Computed values

Mg3Al2Si3O12 (space group Ia-3d) / r²SCAN+D4 / bulk elastic modulus: 178 GPa; vs measured: bulk modulus = 176.6 GPa (pyrope, adiabatic)
B3 AlP / SCAN / bulk elastic modulus: 91 GPa; vs measured: bulk modulus = 95 GPa